First-principles data

cristobalite-like GeSe₂ (space group I4̄2d), Bᵢ, chemical potentials referenced to the elemental phases by HSE06 (remark: a lower state may be missing; not checked against measurements) => energy of formation for net charge -3 with the electron chemical potential at the VBM 7.48 eV
zinc-blende ZnSe (space group F4̄3m), N(Se)–V(Se) center, Cs-symmetric defect, net charge -1 by HSE06 at r²SCAN's lattice (remark: the structure may be metastable in r2SCAN) => ⟨d(N–Zn)⟩ (defect N, 4 neighbors, 64-site cell, 1 k-point) 1.965 Å
polar orthorhombic HfO₂ (space group Pca2₁), W(Hf), q = -1, S = 3/2, approximately C1 symmetry by DD-PBE0 on HSE06 geometries (remark: the electron may be partly the host's own) => total hafnium spin population 0.15 electrons, total oxygen spin population 0.64 electrons, total tungsten spin population 2.21 electrons
rutile-structured SnO₂(110) after surface fluorination to 9.3 F/nm², reaction Sn* + 4 F* + NH3(g) → Sn vacancy + SnF4(NH3)(g) at a top Sn atom (originally bonded to 5 O and 1 F), simulation cell with a 1.29 nm² cross-section parallel to the surface by r²SCAN+rVV10 (remark: not checked against measurements; sensitive to the slab's thickness) => overall reaction energy, normalised to the number of atoms removed 4.58 eV
an O vacancy near the interface of Al2O3 on Si(001), 0.5 Å into the amorphous Al2O3 from interface 2, the lower (001) face of Si against Al2O3, at a site bonded to 1 Al + 1 Si by r2SCAN (remark: one site in one model; shallow levels aren't counted) => charge state stable for all Fermi levels in the Si band gap 0.00 e
lone Ni adatom on stepped Mg(0001) at the B step (triangular microfacet) by transition-state theory on RPBE with r²SCAN+rVV10's prefactor (remark: the same calculation in r2SCAN+rVV10 missed its lab check on barriers; the adatom is metastable, as it's lower once it enters or rearranges the surface; the prefactor is assumed, and may be tenfold off; only a scale, as the barrier is under 3 kT) => push-out rate per path for descending the step at 25 °C 2.8e+12 s⁻¹, push-out rate per path for descending the step at 100 °C 2.8e+12 s⁻¹, push-out rate per path for descending the step at 250 °C 2.8e+12 s⁻¹, push-out rate per path for descending the step at 400 °C 2.8e+12 s⁻¹
wurtzite ZnO (space group P6₃mc), Ag(Zn)–V(O) center, net spin moment: 0 μB for charge +1, 1 μB for charge 0 by HSE06 (remark: one charge is never the lowest (negative U)) => (+1/0) defect level above the top of the valence band 1.68 eV, (+1/0) defect level below the bottom of the conduction band 0.86 eV
amorphous Ga-Zn-O with Ga:Zn = 1:2, O atom (bonded to 1 Ga and 2 Zn; to 1 Ga and 3 Zn without the defect; 3.24 Å from the defect) at interstitial H (charge -1; as a hydroxyl; nearest metals Ga at 2.5 Å, Zn at 2.6 Å, Zn at 2.7 Å, Zn at 2.8 Å and Ga at 2.8 Å) by r2SCAN (remark: not checked against measurements; a learned potential made the glass; metals trap two of the electrons, and in HSE06 such forms are almost never as stable as charge +1; without the cell's charged background, about 0.2 eV higher per unit of positive charge; with the core hole its sign may differ) => initial-state chemical shift of the O 1s binding energy from its mean in the defect-free film -0.62 eV, ΔEB(O 1s, initial state) with respect to the same site in the defect-free cell -0.62 eV
Mo(110)/w-Al₀.₆₇Sc₀.₃₃N(0001)/Mo(110) capacitor in short circuit, 8 cation planes thick, ordered alloy with zigzag chains of the rarer cation, bcc Mo strained to fit the film, abrupt single-domain model, with Hf in place of all the outermost cations at its top interface, polarized away from the top interface by RPBE on r²SCAN+rVV10 geometries (remark: the same calculation in HSE06 missed its lab check) => electron barrier Φe at the interface with negative bound polarization charge 0.82 eV, Schottky barrier for electrons ΦBn (P toward the contact) 1.27 eV, hole barrier height for polarization directed away from the interface 2.15 eV, Schottky barrier for holes ΦBp (P toward the contact) 1.70 eV
ordered Hf₀.₅Zr₀.₅O₂ (space group Pc), F(O)–Mg(Hf) center, polar orthorhombic phase, Hf and Zr in alternate (001) planes, charge 0, spin 1/2, on the O site with 1 Hf and 2 Zr at a mean 2.11 Å, about C1 symmetry, nucleus: O with 2 Hf at 2.02 to 2.21 Å and 1 Zr at 2.17 Å, 2.6 Å from the atom with the most spin by r²SCAN on HSE06 geometries (remark: this charge is never the stable one; in a test radical the isotropic part was over 25% off the all-electron value) => ¹⁷O isotropic hyperfine coupling constant -17.9 MHz, ¹⁷O anisotropic HFCC A_aniso (A∥ = A_iso + 2A_aniso) -15.3 MHz
a 2-atom Pt cluster on Si(100)-(2×1), with one H on each dimer atom, lowest form found, including any reaction with the surface by HSE06+D3(BJ)//r²SCAN+rVV10 (remark: the same calculation in r2SCAN+rVV10 missed its lab check; an atom lies within the surface; the lowest form lies wholly beneath the top layer; it reacts with the surface, and a lower structure may well be missing) => island binding energy per atom with respect to well-separated adatoms (> 0 if bound) 0.11 eV
the reaction Al(CH3)F* → Al(CH3)* + F* on Al/Ru-terminated RuAl(110) by harmonic transition-state theory on optB88-vdW//rev-vdW-DF2 (remark: the same calculation in rev-vdW-DF2 missed its lab check on barriers) => log10(k1/s⁻¹), forward step, T = 200 °C 9.1, log10(k1/s⁻¹), forward step, T = 300 °C 10.0, log10(k1/s⁻¹), forward step, T = 400 °C 10.6, base-10 logarithm of the per-site reverse rate constant in s⁻¹ at 300 °C and unit coverages 13.1
CH₃NH₂* → CH₂NH₂* + H* step on the (101) face of Al/Cu-terminated θ-CuAl₂ by optB88-vdW//rev-vdW-DF2 (remark: the same calculation in rev-vdW-DF2 missed its lab check) => activation energy (Ea) relative to the adsorbed reactant state 1.73 eV, apparent activation barrier, referenced to the gas-phase reactant 0.67 eV
4H-SiC (space group P6₃mc), complex formed by a Mg-on-Si substitution and a vanadium-on-Si substitution, 4H polytype, charge +1, spin 1, on the hexagonal site of Si and the quasi-cubic site of Si, about Cs symmetry, nucleus: V with 4 C at 1.82 to 1.97 Å, part of the defect, 3.82 Å from the atom with the most spin by r²SCAN on HSE06 geometries => spin density integrated over the atom's Voronoi cell -0.009 electrons
single palladium solute atom on a substitutional site 1.8 Å below the (100) surface of rhodium by r²SCAN+rVV10 on rescaled rev-vdW-DF2 geometries (remark: the same calculation in rev-vdW-DF2 missed its lab check on pure metals) => substitution energy of Pd for Rh relative to bulk Pd and bulk Rh 0.39 eV, segregation energy relative to the equivalent site 3.7 Å below the surface (negative if this site is favored) 0.09 eV
gaseous ZnEt(OtBu), name: (tert-butoxo)(ethyl)zinc by binary-encounter-Bethe (BEB) theory on G0W0 levels//ωB97X-D3(BJ) (remark: not checked against measurements) => ⟨σ_ion v⟩ for Maxwellian electrons at kT_e = 2 eV 4.6e-16 m³/s, ⟨σ_ion v⟩ for Maxwellian electrons at kT_e = 3 eV 3.9e-15 m³/s, ⟨σ_ion v⟩ for Maxwellian electrons at kT_e = 5 eV 2.7e-14 m³/s, ⟨σ_ion v⟩ for Maxwellian electrons at kT_e = 10 eV 1.4e-13 m³/s